Computed values

| Formula | Space group | System | Functional | Remark | Result |
|---|---|---|---|---|---|
| gaseous CuI2 | - | name: copper diiodide | ωB97X-D3(BJ) | - | harmonic vibrational wavenumber (mode 1 of 4, in increasing order) 4 cm^-1; harmonic vibrational wavenumber (mode 2 of 4, in increasing order) 35 cm^-1; harmonic vibrational wavenumber (mode 3 of 4, in increasing order) 162 cm^-1; harmonic vibrational wavenumber (mode 4 of 4, in increasing order) 354 cm^-1 |
| alpha-cristobalite SiO2 (101) surface carrying 4.9 × 10¹⁴ single silanols/cm² | - | band of the antisymmetric Hf-Cl stretch of Cl bonded to Hf (one mode per cell) at the reacting site before the step O-HfCl3* + NH3 → O-HfCl2(NH2)* + HCl (earlier: HfCl4 binds at O-H and loses Cl as HCl), simulation cell of 1.6 nm² | DFT-PBEsol | such values missed their lab check in r2SCAN+rVV10; less sure, as it couples to atoms that were held | harmonic frequency 348 cm^-1 |
| Si(100)-(2×1):H with one H bonded to each Si of every dimer | - | gain peak (mostly the antisymmetric deformation of CH3 bonded to C) in the infrared difference spectrum (after less before, reacting groups only, field normal to the surface, 20 cm-1 line width) of the step Si-H* + Hf(NEtMe)4 → Si-NEtMe* + HfH(NEtMe)3, simulation cell of 1.2 nm² | r2SCAN+rVV10 | the product may have lower forms | harmonic frequency 1475 cm^-1 |
| (2×1) Ge(001) with H termination everywhere else | - | band of the antisymmetric Ge-H stretch of GeH3 bonded to Ge (2 modes per cell) at the reacting site before the step GeH3* → GeH* + H2(g) (at the two atoms of one dimer (Ge-GeH3 and Ge-H)), simulation cell of 2.6 nm² | r2SCAN+rVV10 | - | harmonic band position averaged over modes with intensities as weights 2141 cm^-1; ν_anh (Morse estimate) 2063 cm^-1; harmonic frequency of the deuterated isotopologue (D replacing H) 1527 cm^-1 |
| β-Si3N4(0001) with 6.0 NH2 and 6.0 NH per nm² | - | band of the Si-I stretch of I bonded to Si (mixed with the skeletal bend at SiH2 bonded to I and N; one mode per cell) at the reacting site after the step N-H* + SiH2I2 → N-SiH2I* + HI, 1.5 nm² cell | r2SCAN+rVV10 | such values missed their lab check in r2SCAN+rVV10; the product may have lower forms; less sure, as it couples to atoms that were held | harmonic frequency 341 cm^-1; harmonic frequency of the deuterated isotopologue (D replacing H) 328 cm^-1 |
| gaseous PtI2⁻ | - | doublet, anion of: platinum diiodide | ωB97X-D3(BJ) | - | harmonic vibrational wavenumber (mode 1 of 4, in increasing order) 26 cm^-1; harmonic vibrational wavenumber (mode 2 of 4, in increasing order) 35 cm^-1; harmonic vibrational wavenumber (mode 3 of 4, in increasing order) 152 cm^-1; harmonic vibrational wavenumber (mode 4 of 4, in increasing order) 218 cm^-1 |
| zincblende SiGe | F-43m | complex of F in an interstitial position and H in an interstitial position, an ordered alloy, charge 0, C3v symmetry, local vibrational mode: the 2nd highest of 5, mainly a stretch of Si-F | PBEsol at r2SCAN's lattice | - | harmonic vibrational frequency (64-site supercell, single k-point) 567 cm^-1 |
| HfO2 | Pca21 | Si on Hf's site next to Si on Hf's site, charge 0, C1 symmetry, further mode above the host's phonon bands: the only one, largest on an O with 3 Hf and 2 O as neighbours | DFT-r2SCAN | - | harmonic vibrational frequency 830 cm^-1 |
| clean GaN(0001)-2×2 with Ga adatoms | - | band of the antisymmetric stretch of H bonded to two Ga (mixed with the symmetric stretch of H bonded to two Ga; one mode per cell) at the reacting site after the step H2O(g) → OH* + H* (at an adatom and the nearest rest atom (bare Ga and bare Ga)), 1.0 nm² cell | DFT-PBEsol | the product may have lower forms | harmonic frequency 1344 cm^-1 |
| gaseous AlF2 | - | name: aluminium difluoride | ωB97X-D3(BJ) | - | harmonic vibrational wavenumber (mode 1 of 3, in increasing order) 236 cm^-1; harmonic vibrational wavenumber (mode 2 of 3, in increasing order) 753 cm^-1; harmonic vibrational wavenumber (mode 3 of 3, in increasing order) 896 cm^-1 |
| 4H-silicon carbide | - | complex of Ti substituting for Si and H in an interstitial position, 4H polytype, charge -1, Cs symmetry, local vibrational mode: the 3rd highest of 3 | DFT-r2SCAN | - | harmonic vibrational frequency 1254 cm^-1 |
| gaseous AlF(OH)⁻ | - | singlet, anion of: fluoro(hydroxo)aluminium | ωB97X-D3(BJ) | - | harmonic vibrational wavenumber (mode 1 of 6, in increasing order) 250 cm^-1; harmonic vibrational wavenumber (mode 2 of 6, in increasing order) 371 cm^-1; harmonic vibrational wavenumber (mode 3 of 6, in increasing order) 630 cm^-1; harmonic vibrational wavenumber (mode 4 of 6, in increasing order) 672 cm^-1; harmonic vibrational wavenumber (mode 5 of 6, in increasing order) 722 cm^-1; harmonic vibrational wavenumber (mode 6 of 6, in increasing order) 3888 cm^-1 |
| gaseous FNO⁻ | - | doublet, much stretched, anion of: nitrosyl fluoride | ωB97X-D3(BJ) | - | harmonic vibrational wavenumber (mode 1 of 3, in increasing order) 230 cm^-1; harmonic vibrational wavenumber (mode 2 of 3, in increasing order) 411 cm^-1; harmonic vibrational wavenumber (mode 3 of 3, in increasing order) 1788 cm^-1 |
| gaseous ZrFCl2 | - | name: dichlorofluorozirconium | ωB97X-D3(BJ) | - | harmonic vibrational wavenumber (mode 1 of 6, in increasing order) 64 cm^-1; harmonic vibrational wavenumber (mode 2 of 6, in increasing order) 90 cm^-1; harmonic vibrational wavenumber (mode 3 of 6, in increasing order) 134 cm^-1; harmonic vibrational wavenumber (mode 4 of 6, in increasing order) 384 cm^-1; harmonic vibrational wavenumber (mode 5 of 6, in increasing order) 434 cm^-1; harmonic vibrational wavenumber (mode 6 of 6, in increasing order) 668 cm^-1 |
| gaseous BF2Cl | - | name: chlorodifluoroborane | ωB97X-D3(BJ) | - | harmonic vibrational wavenumber (mode 1 of 6, in increasing order) 341 cm^-1; harmonic vibrational wavenumber (mode 2 of 6, in increasing order) 422 cm^-1; harmonic vibrational wavenumber (mode 3 of 6, in increasing order) 604 cm^-1; harmonic vibrational wavenumber (mode 4 of 6, in increasing order) 700 cm^-1; harmonic vibrational wavenumber (mode 5 of 6, in increasing order) 1256 cm^-1; harmonic vibrational wavenumber (mode 6 of 6, in increasing order) 1444 cm^-1 |
| gaseous WOCl2⁺ | - | doublet, cation of: dichlorooxotungsten | ωB97X-D3(BJ) | - | harmonic vibrational wavenumber (mode 1 of 6, in increasing order) 79 cm^-1; harmonic vibrational wavenumber (mode 2 of 6, in increasing order) 137 cm^-1; harmonic vibrational wavenumber (mode 3 of 6, in increasing order) 251 cm^-1; harmonic vibrational wavenumber (mode 4 of 6, in increasing order) 477 cm^-1; harmonic vibrational wavenumber (mode 5 of 6, in increasing order) 505 cm^-1; harmonic vibrational wavenumber (mode 6 of 6, in increasing order) 1141 cm^-1 |